First-principles data

r²SCAN molecular dynamics run on (2×1)-reconstructed Si(100) surface with each dimer bearing one H and one OH, the latter always on the same side of the row, and then 0.8 × 10¹⁴ cm⁻² of Cl put in place of OH, recoil ejection of SiCl from the surface, kick along the outward normal to the group SiCl as a whole, which has 3 Si-Si bonds to the surface and whose Si lies 2.10 Å below the highest atom, 1.18 nm² cell at 0 K, one trajectory after a recoil of 10.16 eV finished: gain in potential energy (at 112.3 fs) = 7.73 eV, gain in potential energy (at 146.8 fs) = 8.00 eV